Computed values

Crystal  Case  Functional  Remark  Average bond length d_avg in cation layer 1 counted from the side where the vacuum level is higher [Å]  Average bond length d_avg in cation layer 2 counted from the side where the vacuum level is higher [Å]  Average bond length d_avg in cation layer 3 counted from the side where the vacuum level is higher [Å]  Average bond length d_avg in cation layer 4 counted from the side where the vacuum level is higher [Å]
a free-standing (110) film of 4 cation layers cut from non-polar orthorhombic (Pbcn) Hf0.5Zr0.5O2  indexed on a 5.0 × 5.7 × 5.2 Å cell, Hf and Zr in alternate planes, with 3 H2O taken up on each face per 39 Å² cell  r2SCAN+rVV10  not checked against measurements; it may have no barrier to the lower form; some molecules are loosely bound and turn easily; sensitive to the arrangement of H; only metastable  2.086  2.090  2.092  2.106